CoInSb in F-43m by HSE06 hybrid DFT (remark: without LO-TO splitting) → highest zone-center phonon 190 cm-1
Cd3Mn2SeTe4 in I-4m2 by CAM-B3LYP (remark: not the ground state) → volume 33.0 Å³/atom
Nb$_{3}$ZrC$_{4}$ in #139 by r2SCAN+D3(BJ)-ATM → formation energy -0.80 eV/atom
W$_{2}$O$_{2}$I$_{3}$Br$_{5}$ in #1 by HSE06 hybrid DFT → calculated band gap 1.00 eV
Al$_{6}$AgBa in #123 by HSE06 hybrid DFT (remark: doubtful: it includes the strain energy of another functional's geometry) → formation energy -0.19 eV/atom
MoTa in #65 by DFT (PBEsol) (remark: without LO-TO splitting) → highest zone-center phonon 226 cm-1
SnCuAu$_{2}$ in #123 by DFT (PBEsol) → formation energy -0.02 eV/atom
Bi$_{3}$AuCu in #11 by r2SCAN meta-GGA → density 11.47 g/cm³, mean distance to the nearest neighbour 2.783 Å, lattice constant a 7.830 Å, lattice constant b 4.241 Å, lattice constant c 7.840 Å, β of the conventional cell 99.15 °
RuBaF$_{6}$ in #166 by r2SCAN meta-GGA (remark: doubtful) → hole mass (harmonic mean over directions) 7.525 m_e
CuCeOS in #129 by r2SCAN meta-GGA → magnetic moment 0.25 μB/atom
InCu$_{4}$Mn in #216, +3% axial strain along [110] at fixed cross-section by r2SCAN meta-GGA → mean distance to the nearest neighbour 2.583 Å, shortest distance from In to its first shell of neighbours 2.867 Å, longest distance from In to its first shell of neighbours 3.043 Å
AgPt in P4/nmm, on the lattice of RuPt by DFT (PBEsol) → lowest optical phonon at the zone centre (negative if imaginary) 105.0 cm⁻¹, resistivity from phonons at 300 K (in the basal plane) 5.981 μΩ cm, resistivity from phonons at 300 K (along c) 9.530 μΩ cm, electron-phonon coupling constant λ 0.316, electrons' mean free path at 300 K 15.06 nm
BiSbSe3 in R3m, at 3 GPa by r2SCAN+D3(BJ) → lattice constant a 4.027 Å, lattice constant c 27.97 Å, density 7.197 g/cm³, mean distance to the nearest neighbour 2.829 Å, mean distance from the Sb site to its 6 nearest neighbours 2.866 Å
Ga5Al2P3Sb4 in R3m by DFT (PBEsol) (remark: without LO-TO splitting) → highest zone-center phonon 431 cm-1
MgSiO3 post-perovskite in Cmcm, +1.12% shear strain between [010] and [100] by HSE06 hybrid DFT → lowest optical phonon at the zone centre (negative if imaginary) 200.4 cm⁻¹
Ca$_{2}$GeI$_{6}$ in #166 by HSE06+D3(BJ) → volume 36.7 Å³/atom
MoNbSe$_{2}$Te$_{2}$ in #156 by BEEF-vdW (remark: doubtful) → volume 25.2 Å³/atom
Ag2MgSiTe4 in I-4 by PET-MAD-S 1.6 (machine-learned potential) → elastic constant C44 19.45 GPa, Poisson's ratio (Hill average) 0.350, longitudinal speed of sound in a polycrystal 3.466 km/s, transverse speed of sound in a polycrystal 1.666 km/s, elastic Debye temperature 177.1 K
TeS2 in R-3m, -3% biaxial strain in the (0001) plane, other dimensions held by HSE06+D3 (remark: without LO-TO splitting) → highest zone-center phonon 333 cm-1
SnNi$_{4}$Lu in #216 by HSE12s → calculated band gap 0.00 eV
TeAsCl in P63mc by r2SCAN+D3(BJ) → volume 26.8 Å³/atom
GaIn$_{5}$N$_{6}$ in #156 by DFT (PBEsol) → formation energy -0.06 eV/atom
InCdTlI$_{5}$Br in #1 by HSE06 hybrid DFT → mean distance from I to its 2 nearest neighbours 2.958 Å
PdCo$_{2}$Mn in #99 by r2SCAN meta-GGA (remark: doubtful: it relaxed to a cell whose proportions differ from the given one's by over 8%) → density of states within about 0.2 eV of the Fermi level 0.792 states/eV per atom, mean Fermi velocity 2.592 10⁵ m/s, spin polarisation near the Fermi level -64.66 %, shear modulus (Hill average) 62.47 GPa, Young's modulus (Hill average) 165.2 GPa, elastic constant C11 187.6 GPa